Calculated properties

At the r2SCAN+rVV10 level, the interface between NiAl(110) and CaTiO$_{3}$(001) (orthorhombic perovskite type) shows a film–substrate separation of 2.41 angstrom. According to r2SCAN+rVV10, fluorite-type NiSi$_{2}$(110) covered by L12 VRh$_{3}$(110) has an ideal work of separation of 4.39 J m⁻², a shortest nearest-neighbour distance across the interface of 2.31 angstrom and a work function difference (VRh$_{3}$ minus NiSi$_{2}$) of -0.390 eV. According to r2SCAN+rVV10, orthorhombic LaAsTe(001) covered by cubic KZnF$_{3}$(100) has an ideal work of separation of 1.27 J m⁻², a shortest nearest-neighbour distance across the interface of 2.50 angstrom and an interface dipole of -0.940 eV. According to r2SCAN+rVV10, Fm-3m Pt(111) on I4/mcm Co2B(101) has an ideal work of separation of 4.60 J m⁻², a shortest nearest-neighbour distance across the interface of 2.09 angstrom and a work function difference (Pt minus Co$_{2}$B) of 1.30 eV. At the r2SCAN+rVV10 level, monoclinic Ga$_{4}$GeO$_{8}$(20$\bar{1}$) covered by bcc Nb(111) (remark: this method failed a lab check: work of separation) shows an ideal work of separation of 1.71 J m⁻². According to r2SCAN+rVV10, I41/amd Sn(110) on R-3c Zr3O(10-11), fit 4 has an ideal work of separation of 2.73 J m⁻², a shortest nearest-neighbour distance across the interface of 2.73 angstrom and a work function difference (Sn minus Zr$_{3}$O) of 1.36 eV. According to r2SCAN+rVV10 with HSE06 band edges, orthorhombic Sb$_{2}$Se$_{3}$(100) with a tetragonal Sr$_{2}$ZnN$_{2}$(001) overlayer has a valence band discontinuity ΔE$_{v}$ (positive if higher in Sr$_{2}$ZnN$_{2}$) of 0.837 eV and a conduction band discontinuity ΔE$_{c}$ (positive if higher in Sr$_{2}$ZnN$_{2}$) of 1.12 eV. At the HSE06 + SOC level, GaSb/In$_{0.5}$Al$_{0.4375}$Ga$_{0.0625}$As, strained to InAs (001) shows a conduction band discontinuity ΔE$_{c}$ (positive if higher in In$_{0.5}$Al$_{0.4375}$Ga$_{0.0625}$As) of -0.398 eV, a valence band discontinuity ΔE$_{v}$ (positive if higher in GaSb) of 0.691 eV, a computed bandgap of GaSb of 0.610 eV and a computed bandgap of In$_{0.5}$Al$_{0.4375}$Ga$_{0.0625}$As of 0.902 eV.